First-principles data

[r2SCAN meta-GGA] SrGe2 [P-3m1]: Ge–Ge nearest-neighbor distance = 2.58 Å, first-neighbor distance r(Sr–Ge) = 3.17 Å
[r2SCAN meta-GGA] PdY3Zn2 [No. 123]: first-neighbor distance r(Y–Pd) = 3.04 Å, first-neighbor distance r(Y–Zn) = 3.06 Å
[r2SCAN+U] Bi2CoGaO6 [No. 8]: first-neighbor distance r(Co–O) = 1.74 Å, first-neighbor distance r(Ga–O) = 1.82 Å, first-neighbor distance r(Bi–O) = 2.21 Å
[r2SCAN meta-GGA] GaIrLi4O6 [No. 5]: first-neighbor distance r(Ir–O) = 1.94 Å, first-neighbor distance r(Ga–O) = 1.98 Å, first-neighbor distance r(Li–O) = 2.03 Å
[r2SCAN meta-GGA] AgAl3La [No. 107]: first-neighbor distance r(Ag–Al) = 2.55 Å, first-neighbor distance r(La–Al) = 3.26 Å
[r2SCAN+rVV10] C11H17NO9Zn [No. 1]: first-neighbor distance r(H–O) = 0.97 Å, first-neighbor distance r(N–H) = 1.02 Å, first-neighbor distance r(H–C) = 1.08 Å, first-neighbor distance r(C–O) = 1.25 Å, C–C nearest-neighbor distance = 1.38 Å, first-neighbor distance r(Zn–O) = 2.02 Å
[r2SCAN+U] O8P2RaU [No. 15]: first-neighbor distance r(P–O) = 1.54 Å, first-neighbor distance r(U–O) = 2.34 Å, first-neighbor distance r(Ra–O) = 2.85 Å
[r2SCAN meta-GGA] Y2ZnIn3 [Fmmm]: first-neighbor distance r(Zn–In) = 2.66 Å, first-neighbor distance r(Y–In) = 3.26 Å
[r2SCAN meta-GGA] GaIr2Sc2 [No. 71]: first-neighbor distance r(Ir–Ga) = 2.52 Å, first-neighbor distance r(Sc–Ir) = 2.76 Å
[r2SCAN meta-GGA] C6FeKLaN6 [No. 163]: first-neighbor distance r(C–N) = 1.17 Å, first-neighbor distance r(Fe–C) = 1.87 Å, first-neighbor distance r(La–N) = 2.52 Å, first-neighbor distance r(K–N) = 2.88 Å
[r2SCAN+rVV10] I8K4LiRb3 [No. 166]: first-neighbor distance r(Li–I) = 3.32 Å, first-neighbor distance r(K–I) = 3.45 Å, first-neighbor distance r(Rb–I) = 3.57 Å
[r2SCAN meta-GGA] Cr3Se8Sn2 [No. 12]: first-neighbor distance r(Cr–Se) = 2.55 Å, first-neighbor distance r(Sn–Se) = 2.62 Å